Sn3GeS4, sheet by PBE → mixing energy relative to isostructural GeS and SnS sheets 2.689 meV atom⁻¹
ordered Sn0.5Ge0.5S, 2D sheet by MACE-MPA-0 (machine-learned potential) → mixing energy relative to isostructural GeS and SnS sheets -10.82 meV atom⁻¹